Calculated properties

HSE06 gives Mn on Si's site in 4H-SiC (space group P63mc) (4H polytype, charge -2, spin 5/2, on the hexagonal site of Si, about C3v symmetry, nucleus: C with 4 Si at 1.88 to 1.90 Å, 3.61 Å from the atom with the most spin, mean of 3 alike) a carbon-13 contact hyperfine coupling of 0.31 MHz, a ¹³C anisotropic hyperfine parameter b (A∥ = a + 2b) of 0.38 MHz, a Voronoi spin population of the atom of 0.005 electrons and an integrated p spin density inside the atomic PAW sphere of 0.002 electrons.
r2SCAN gives O<sub>i</sub>-S<sub>Ge</sub> in germanium-I (at the measured lattice, charge 0, C1 symmetry, atom: the defect's S, with 3 Ge as neighbours) a highest single-atom vibrational wavenumber with all other atoms frozen of 333 1/cm, an Einstein-oscillator wavenumber ν̃_E for one atom vibrating along its second-stiffest axis in an otherwise rigid lattice of 269 1/cm and a lowest principal Einstein frequency of the atom with the rest of the lattice held fixed of 108 1/cm.